compound; space group; functional; remark; result
Fm-3m Ir(111) contact on Pnma BiCuS2(001); -; r2SCAN+rVV10 with HSE06 band edges; this method failed a lab check: a barrier's change between two metals on one substrate; "Schottky barrier height for electrons 0.356 eV; Schottky barrier height for holes 0.846 eV"
Fm-3m HfN(100) on Fm-3m Ir(111); -; r2SCAN+rVV10; -; "work of separation 4.13 J m⁻²; minimum interfacial distance 2.68 angstrom; ΔΦ (HfN relative to Ir) -3.38 eV"
monolayer BiITe stacked on monolayer InSe; -; r2SCAN+rVV10 with HSE06 band edges; this method failed a lab check: barrier for holes; valence band offset of InSe with respect to BiITe -0.656 eV
NiGeTeO6(0001) surface; P-31c; r2SCAN+U; -; valence band maximum below the vacuum level 7.23 eV